Simulation summary

formula  space group  system  theory  calculated band gap [eV]
Si3C  P3m1  (11-20) surface, 5.1 Å film  DFT-r2SCAN  0.00